Task: estimate the DFT (PBE) result for TaAsP (P2/m) (1:1 superlattice).
Answer: average distance between As and its 6 nearest neighbours 2.698 Å and average distance between P and its 6 nearest neighbours 2.674 Å